r²SCAN gives tetragonal Ca<sub>2</sub>BiO in I4/mcm, No. 140 a principal component of the electric field gradient at the bismuth nucleus of 107.06 10²¹ V/m², a Bi quadrupolar asymmetry parameter η<sub>Q</sub> of 0.00 and a ν<sub>NQR</sub> of the highest-frequency ²⁰⁹Bi line of 182.1 MHz.